DFT results

An O atom (bonded to C and Ti) of intact adsorbed Ti(OMe)4 on bare Rh(111) slab (surface concentration Γ = 1.01 nm⁻²) was studied in RPBE ΔSCF on r²SCAN+rVV10 geometries (remark: not checked against measurements), where its core-level O 1s binding-energy shift (relative to O bonded to C and Ti in gaseous Ti(OMe)4, after adding the adsorbate-free surface's work function) equals -1.06 eV.
Within PBEsol ΔSCF on r²SCAN geometries, an O atom (bonded to 3 Al at 1.77 to 2.11 Å; 2.1 Å from the defect's centre; 3.4 Å into the amorphous Al2O3 from the electrode's outer plane) at an O vacancy (2.0 Å into the amorphous Al2O3 from the electrode's outer plane) in a stack of amorphous Al2O3 film with TaN(001) top and bottom electrodes and 4.8 × 10¹⁴ cm⁻² of extra oxygen (remark: atoms' shifts narrowly missed their lab check; one small model of the interface; the stack has a lower, rebuilt form; includes a wider rearrangement of the stack) is found to have a XPS binding-energy shift of O 1s from the same atom's defect-free value of 0.35 eV, an initial-state part of the defect-induced O 1s BE shift (same atom, with vs. without the defect) of 0.53 eV and an O 1s ΔBE, final-state part (with defect minus without, same atom) of -0.18 eV.
Within HSE06 ΔSCF, an O atom (bonded to 1 P at 1.69 Å, 1 Ge at 1.93 Å and 1 Hf at 2.30 Å; bonded to the added P; 0.1 Å into the amorphous HfO2 from the interface) at a Ge dangling bond (backed by two Ge and one O) with P in place of the Ge (charge 0; 0.3 Å into the Ge from the interface) in a stack of HfO2-covered Ge(001) (remark: atoms' shifts narrowly missed their lab check; one small model of the interface; includes a wider rearrangement of the stack) is found to have an O 1s binding energy shift relative to the average inside the defect-free amorphous HfO2 of 2.41 eV.
Within r²SCAN ΔSCF, an O atom (of a hydroxyl; neighbours Zn at 1.97 Å (which has 4 O), Zn at 2.07 Å (4 O), Zn at 2.08 Å (4 O); H at 0.973 Å; 0.97 Å from the defect) at interstitial H (charge +1; as a hydroxyl; nearest metals Zn at 2.5 Å, Zn at 2.5 Å, Zn at 2.5 Å, Zn at 2.8 Å and Zn at 2.8 Å) in amorphous oxide of Ga and Zn in the atomic ratio 1:2 (remark: a learned potential made the glass; without the cell's charged background, about 0.2 eV higher per unit of positive charge) is found to have an O 1s BE shift vs. mean O BE of the defect-free film of 2.31 eV.
Within HSE06 ΔSCF, an O atom (bonded to 1 O at 1.45 Å and 2 Al at 1.93 to 1.99 Å; 2.8 Å from the defect's centre; 2.2 Å into the amorphous Al2O3 from the interface) at interstitial O (charge 0; 1.4 Å into the amorphous Al2O3 from the interface) in a stack of amorphous Al2O3 on amorphous InGaZn4O7 (remark: atoms' shifts narrowly missed their lab check; one small model of the interface; includes a wider rearrangement of the stack; atoms move off their sites) is found to have an O 1s binding energy shift relative to the average inside the defect-free amorphous Al2O3 of 2.25 eV.
An O atom (in C4CrO4; bonded to C, and to Ir of the surface) of reacted Cr(CO)6 (split into C4CrO4 (on Ir), CO2 (with O from the slab, with no bond to the surface) and CO (on Ir)) on Ir(111) surface with a 1/4 ML (2×2) oxygen overlayer in fcc hollow sites (surface concentration Γ = 0.98 nm⁻²) was studied in RPBE ΔSCF on r²SCAN+rVV10 geometries (remark: not checked against measurements; other products may be lower), where its O 1s BE shift (after adding the work function of the surface without adsorbates, reference: O attached to C in Cr(CO)6 vapor) equals -2.82 eV.
An O atom (bonded to 1 H at 0.97 Å, 2 In at 2.14 to 2.20 Å and 1 Zn at 2.21 Å; bonded to the added H; 0.6 Å into the amorphous InGaZnO4 from the interface) at a Ga vacancy with added H (charge -2; 1.1 Å into the amorphous InGaZnO4 from the interface) in a stack of a-SiO2/a-InGaZnO4 stack (model 2) was studied in PBEsol ΔSCF on HSE06 geometries (remark: atoms' shifts narrowly missed their lab check; one small model of the interface; includes a wider rearrangement of the stack; atoms move off their sites), where its O 1s binding energy shift relative to the average inside the defect-free amorphous InGaZnO4 equals 0.84 eV, its ΔE_init(O 1s) relative to the mean binding energy inside defect-free a-InGaZnO4 equals 0.02 eV and its screening contribution to the O 1s binding-energy shift with respect to the average inside the a-InGaZnO4 without the defect equals 0.82 eV.
An O atom (bonded to 2 Si at 1.60 to 1.69 Å with an angle of 115°; 2.3 Å from the defect's centre; 2.8 Å into the amorphous SiO2 from the interface at the Si face (0001) of 4H-SiC) at interstitial H (charge -1; 3.1 Å into the amorphous SiO2 from the interface at the Si face (0001) of 4H-SiC) in a stack of N-incorporated SiO2 on the polar surfaces of 4H-SiC was studied in r²SCAN ΔSCF on HSE06 geometries (remark: atoms' shifts narrowly missed their lab check; one small model of the interface), where its XPS binding-energy shift of O 1s from the same atom's defect-free value equals -1.91 eV.
Within HSE06 ΔSCF, an O atom (bonded to 2 Ge at 1.74 to 1.75 Å with an angle of 135°; 2.6 Å from the defect's centre; 2.8 Å into the amorphous GeO2 from the interface) at an O vacancy (charge 0; 2.6 Å into the amorphous GeO2 from the interface) in a stack of GeO2-covered Ge(001) (remark: atoms' shifts narrowly missed their lab check; one small model of the interface) is found to have a XPS binding-energy shift of O 1s from the same atom's defect-free value of 0.21 eV.
Within PBEsol ΔSCF on r²SCAN+rVV10 geometries, an O atom (bonded to C and Hf) of intact adsorbed Hf(OEt)4 on bare Mo(110) (coverage 0.65 per nm²) (remark: not checked against measurements) is found to have a core-level O 1s binding-energy shift (relative to O bonded to C and Hf in gaseous Hf(OEt)4, a mean over 4 such atoms, after adding the adsorbate-free surface's work function) of -0.52 eV.
A vacancy of Zr next to interstitial H in ZrSiO4 (I41/amd) (charge -3, atom: O with 1 Si at 1.59 Å and 1 Zr at 2.06 Å, 2.2 Å from the defect) was studied in HSE06 ΔSCF on r²SCAN geometries (remark: such values missed their lab check), where its O 1s BE shift vs. pristine crystal equals -2.06 eV.
Within HSE06 ΔSCF on r²SCAN geometries, an O atom (of a hydroxyl; neighbours Ga at 1.91 Å (which has 5 O), Ga at 1.96 Å (5 O); H at 0.986 Å; 0.99 Å from the defect) at interstitial H (charge -1; as a hydroxyl; nearest metals Ga at 2.4 Å, Ga at 2.5 Å, Ga at 2.5 Å, Ga at 2.7 Å and Ga at 2.8 Å) in amorphous oxide of In and Ga in the atomic ratio 1:5 (remark: a learned potential made the glass; metals trap two of the electrons, and in HSE06 such forms are almost never as stable as charge +1; without the cell's charged background, about 0.2 eV higher per unit of positive charge) is found to have an O 1s BE shift vs. mean O BE of the defect-free film of 1.25 eV.
An O atom (bonded to 3 Zr at 2.02 to 2.28 Å; 4.1 Å from the defect's centre; 5.0 Å into the amorphous ZrO2 from the other interface) at interstitial H (charge -1; 5.2 Å into the amorphous ZrO2 from the interface) in a stack of ZrO2 on Al2O3 (both amorphous) was studied in HSE06 ΔSCF (remark: atoms' shifts narrowly missed their lab check; one small model of the interface; includes a wider rearrangement of the stack), where its XPS binding-energy shift of O 1s from the same atom's defect-free value equals -0.33 eV.
A random atom in amorphous oxide of In and Zn in the atomic ratio 2:1 (no defects) was studied in LAK ΔSCF on r²SCAN geometries (remark: not checked against measurements; a learned potential made the glass), where its site-averaged O 1s CLS (64 sites, site BE minus mean O BE in the defect-free film) equals 0.00 eV, its O 1s core-level shift (CLS) from the mean O 1s BE of the defect-free film, minimum across 64 sites equals -0.66 eV, its O 1s binding energy minus its mean over O atoms in the defect-free film, highest of 64 sites equals 0.62 eV, its site-to-site variation (1σ) in the O 1s core-level shift across 64 sites equals 0.32 eV, its ΔBE(O 1s) vs. the defect-free film's O mean, avg. of the 4 sites bonded to 2 In + 1 Zn equals -0.30 eV and its ΔBE(O 1s) vs. the defect-free film's O mean, avg. of the 9 sites bonded to 2 In + 2 Zn equals 0.04 eV.
A complex of an interstitial Cu atom and Al substituting for Hf (Cu_i–Al_Hf) in m-HfO2 (charge -2, atom: O with 1 Al at 1.87 Å, 1 Cu at 2.01 Å and 2 Hf at 2.13 to 2.16 Å, 1.9 Å from the defect) was studied in r²SCAN ΔSCF (remark: such values missed their lab check), where its O 1s BE shift referenced to the same crystallographic site in the pristine host equals -0.60 eV, its O 1s core-level shift with respect to the site-averaged pristine bulk value equals -0.84 eV, its initial-state O 1s binding-energy shift with respect to the corresponding site in the pristine crystal equals -0.37 eV and its screening contribution to the O 1s binding-energy shift with respect to the corresponding site in the pristine crystal equals -0.23 eV.
A surface O atom (bonded to H and 2 La, and to Al of the adsorbate; 0.2 Å above the adsorbate-free surface's top heavy atom) beside the adsorbed product of the step O-H* + AlCl3 → O-AlCl2* + HCl on hexagonal La2O3(0001) hydroxylated to 10.0 OH groups/nm² (surface concentration Γ = 0.83 nm⁻²) was studied in r²SCAN ΔSCF on r²SCAN+rVV10 geometries (remark: its lab check passed, but had no case like this; one of several forms of this termination; the surface is metastable, as it has a lower form; the substrate's O line converged slowly; the product may have lower forms; a little less sure, as it converged slowly), where its O 1s core-level shift with respect to the substrate line equals 3.75 eV and its final-state term of ΔEB(O 1s) relative to the substrate peak equals 1.73 eV.
Within LAK ΔSCF on r²SCAN geometries, an O atom (neighbours Ga at 1.83 Å (which has 4 O), Zn at 1.89 Å (3 O), In at 2.11 Å (5 O); 3.67 Å from the defect) at an O vacancy (charge +2; the missing O was bonded to 1 In and 2 Zn; nearest metals Zn at 2.0 Å, Zn at 2.4 Å, In at 2.7 Å, Ga at 3.1 Å and Ga at 3.5 Å) in non-crystalline In–Ga–Zn oxide with [In]:[Ga]:[Zn] = 1:1:2 (remark: not checked against measurements; a learned potential made the glass; without the cell's charged background, about 0.2 eV higher per unit of positive charge) is found to have an O 1s BE shift vs. mean O BE of the defect-free film of 0.41 eV.
Within PBEsol ΔSCF on r²SCAN+rVV10 geometries, an O atom (bonded to O, and to Ti of the surface; one of 2 alike) of intact adsorbed O3 on fully NH-covered TiN(111), with NH on the N sites that continue the bulk lattice (surface concentration Γ = 1.08 nm⁻²) (remark: not checked against measurements; an idealized termination; at best metastable, as a reacted form is lower; a bond of the surface opens) is found to have an O 1s XPS BE shift (ref. O bonded to O in O3 gas, adsorbate-free surface WF added) of -7.98 eV.
An O atom (neighbours Zn at 1.98 Å (which has 4 O), Zn at 2.02 Å (5 O), In at 2.11 Å (6 O), In at 2.22 Å (6 O); 3.86 Å from the defect) at interstitial H (charge -1; as H on metal; nearest metals In at 1.8 Å, Zn at 1.9 Å, Ga at 2.7 Å, Zn at 2.8 Å and In at 3.6 Å) in amorphous In-Ga-Zn oxide (In:Ga:Zn = 2:1:2) was studied in LAK ΔSCF on r²SCAN geometries (remark: not checked against measurements; a learned potential made the glass; usually not the lowest form at this charge; includes a lasting rearrangement of the glass; without the cell's charged background, about 0.2 eV higher per unit of positive charge), where its O 1s BE shift vs. mean O BE of the defect-free film equals -0.64 eV.
An O atom (neighbours Zn at 1.94 Å (which has 4 O), Zn at 2.02 Å (4 O), In at 2.11 Å (5 O), In at 2.31 Å (5 O); 2.4 Å from the defect) at an O vacancy (charge +2; the missing O was bonded to 2 In and 2 Zn; nearest metals Zn at 2.3 Å, Zn at 2.4 Å, In at 2.4 Å, In at 2.7 Å and Zn at 2.9 Å) in amorphous oxide of In and Zn in the atomic ratio 1:5 was studied in LAK ΔSCF on r²SCAN geometries (remark: not checked against measurements; a learned potential made the glass; without the cell's charged background, about 0.2 eV higher per unit of positive charge), where its O 1s BE shift vs. mean O BE of the defect-free film equals 0.49 eV.
An O atom (bonded to 3 Hf at 2.06 to 2.40 Å; 1.9 Å from the defect's centre; 1.6 Å into the amorphous HfO2 from the interface) at an O vacancy (charge +2; at the interface) in a stack of HfO2 on In2O3 (both amorphous) was studied in r²SCAN ΔSCF on HSE06 geometries (remark: atoms' shifts narrowly missed their lab check; one small model of the interface; includes a wider rearrangement of the stack), where its XPS binding-energy shift of O 1s from the same atom's defect-free value equals 0.82 eV.
A complex of Y substituting for Zr and Al substituting for Zr (Y_Zr–Al_Zr) in HfZrO4 (Pc) (polar orthorhombic phase, Hf and Zr in alternate (001) planes, charge 0, atom: O with 1 O at 1.50 Å, 1 Al at 1.88 Å and 1 Hf at 2.31 Å, 1.9 Å from the defect) was studied in HSE06 ΔSCF on r²SCAN geometries (remark: such values missed their lab check), where its O 1s BE shift referenced to the same crystallographic site in the pristine host equals 3.01 eV and its O 1s core-level shift with respect to the site-averaged pristine bulk value equals 2.77 eV.
An O atom (of a hydroxyl; neighbours Ga at 1.94 Å (which has 3 O), Zn at 2.10 Å (4 O), Zn at 2.12 Å (4 O); H at 0.971 Å; 0.97 Å from the defect) at interstitial H (charge -1; as a hydroxyl; nearest metals Ga at 2.4 Å, Zn at 2.5 Å, Ga at 2.7 Å, Zn at 2.8 Å and Ga at 2.9 Å) in amorphous oxide of Ga and Zn in the atomic ratio 2:1 was studied in HSE06 ΔSCF on r²SCAN geometries (remark: a learned potential made the glass; metals trap two of the electrons; includes a lasting rearrangement of the glass; without the cell's charged background, about 0.2 eV higher per unit of positive charge), where its O 1s BE shift vs. mean O BE of the defect-free film equals 1.28 eV.
Within HSE06 ΔSCF, an O atom (bonded to 2 Hf at 2.00 to 2.01 Å and 1 La at 2.32 Å; 4.9 Å from the defect's centre; 2.3 Å into the amorphous HfO2 from the SiO2/HfO2 interface nearest the channel's upper face) at an O vacancy with added H (charge +1; at the SiO2/HfO2 interface nearest the channel's upper face) in a stack of La-doped HfO2/SiO2 dielectric stack on the (001) surface of silicon (remark: atoms' shifts narrowly missed their lab check; one small model of the interface; includes a wider rearrangement of the stack; atoms move off their sites) is found to have a XPS binding-energy shift of O 1s from the same atom's defect-free value of 0.09 eV.
Within HSE06 ΔSCF on r²SCAN+rVV10 geometries, an O atom (in C2H7O3Sn; bonded to H and Sn) of the adsorbed product of the step O-Sn(OMe)3* + H2O → O-Sn(OH)(OMe)2* + MeOH (earlier: Sn(OMe)4 monomer binds at O-H and loses OMe as MeOH) on hydroxyl-terminated wurtzite ZnO(0001) with bridging OH at a surface density of 5.6 nm⁻² (surface concentration Γ = 0.92 nm⁻²) (remark: not checked against measurements; the slab has an unscreened polarization field; the product may have lower forms) is found to have an O 1s binding energy shift relative to O bonded to 2 H in gas-phase H2O of -4.92 eV.
A complex of Ca substituting for Al and C substituting for Al (Ca_Al–C_Al) in sapphire (Al2O3) (charge 0, atom: O with 1 C at 1.25 Å, 1 Al at 2.13 Å and 1 Ca at 2.14 Å, 1.3 Å from the defect) was studied in r²SCAN ΔSCF (remark: such values missed their lab check), where its O 1s BE shift vs. pristine crystal equals 2.02 eV, its initial-state component of the oxygen 1s XPS chemical shift, referenced to the defect-free host equals 1.93 eV and its ΔEB(O 1s) due to final-state effects (vs. the pristine host) equals 0.09 eV.
Within HSE06 ΔSCF on r²SCAN geometries, Ni on Al's site in rhombohedral LaAlO3 (R-3c) (charge +1, atom: O with 1 Ni at 1.88 Å, 1 Al at 1.98 Å and 4 La at 2.50 to 2.90 Å, 1.9 Å from the defect) (remark: such values missed their lab check) is found to have an O 1s BE shift vs. pristine crystal of 0.28 eV.
An O atom (neighbours Ga at 1.86 Å (which has 4 O), Ga at 1.90 Å (3 O), Zn at 1.99 Å (4 O); 3.15 Å from the defect) at an O vacancy with one H 2.6 Å away (charge -1; as H on metal; the missing O was bonded to 1 In, 1 Ga and 2 Zn; the metals nearest to the vacant site are Ga at 1.6 Å, In at 1.7 Å, Zn at 2.2 Å, Zn at 2.3 Å and Zn at 3.6 Å) in amorphous In-Ga-Zn oxide (In:Ga:Zn = 2:1:1) was studied in r²SCAN ΔSCF (remark: not checked against measurements; a learned potential made the glass; metals trap two of the electrons, and in HSE06 such forms are almost never as stable as charge +1; without the cell's charged background, about 0.2 eV higher per unit of positive charge), where its O 1s BE shift vs. mean O BE of the defect-free film equals 0.26 eV.
F on O's site next to a vacancy of O in α-SnO (P4/nmm) (charge +1, atom: O with 4 Sn at 2.15 to 2.26 Å, 2.7 Å from the defect) was studied in PBEsol ΔSCF on r²SCAN geometries (remark: such values missed their lab check), where its O 1s BE shift vs. pristine crystal equals 0.30 eV.
An O atom (bonded to Mo; accepting an H bond from N; one of 2 alike) of intact adsorbed MoO2Cl2 on (10-10)-oriented GaN whose outermost Ga atoms each carry one NH2 and whose outermost N atoms each carry one H (surface concentration Γ = 1.01 nm⁻²) was studied in HSE06 ΔSCF on r²SCAN+rVV10 geometries (remark: not checked against measurements; less sure, as electrons probably drifted into a level that the hole pulls down), where its O 1s BE shift (reference: O attached to Mo in MoO2Cl2 vapor) equals -3.63 eV.
An O atom (bonded to 2 Al at 1.93 to 1.98 Å, 1 Zn at 1.98 Å and 1 In at 2.18 Å; 3.0 Å from the defect's centre; 0.5 Å into the amorphous In3GaZn2O8 from the interface) at an In vacancy with added H (charge -2; 2.3 Å into the amorphous In3GaZn2O8 from the interface) in a stack of Al2O3 on In3GaZn2O8 (both amorphous) was studied in PBEsol ΔSCF on HSE06 geometries (remark: atoms' shifts narrowly missed their lab check; one small model of the interface; includes a wider rearrangement of the stack; atoms move off their sites), where its XPS binding-energy shift of O 1s from the same atom's defect-free value equals -0.10 eV, its initial-state part of the defect-induced O 1s BE shift (same atom, with vs. without the defect) equals -0.33 eV and its O 1s ΔBE, final-state part (with defect minus without, same atom) equals 0.23 eV.
Within r²SCAN ΔSCF, a complex of an interstitial H atom and Sr substituting for Zr (H_i–Sr_Zr) in monoclinic ZrO2 (P2_1/c) (charge -1, atom: O with 1 H at 0.98 Å, 2 Zr at 2.18 Å, 1 Sr at 2.45 Å and 1 O at 2.55 Å, 1.0 Å from the defect) (remark: such values missed their lab check) is found to have an O 1s BE shift referenced to the same crystallographic site in the pristine host of 1.50 eV, an O 1s core-level shift with respect to the site-averaged pristine bulk value of 1.27 eV, an initial-state O 1s binding-energy shift with respect to the corresponding site in the pristine crystal of 0.70 eV and a screening contribution to the O 1s binding-energy shift with respect to the corresponding site in the pristine crystal of 0.80 eV.